Simulation summary

We ran r2SCAN+rVV10 on cubic Cd6Hg26PbSe32 in P-43m, No. 215 and found that its cell volume per atom is 29.2 Å^3/atom.